Computed values

| Compound | Case | Theory | Remark | Quadrupole coupling C_Q of ⁷¹Ga [MHz] | Field-gradient asymmetry η |
|---|---|---|---|---|---|
| amorphous InGaZnO4 of low density (5.53 g/cm³) | Ga atom (bonded to 5 O; 3.72 Å from the defect) at an O vacancy (charge 0; the missing O was bonded to 1 In and 2 Ga; nearest metals Ga at 1.6 Å, In at 1.7 Å, Ga at 2.5 Å, Zn at 3.0 Å and Ga at 3.5 Å) | r²SCAN | such values missed their lab check; a learned potential made the glass | -18.8 | 0.69 |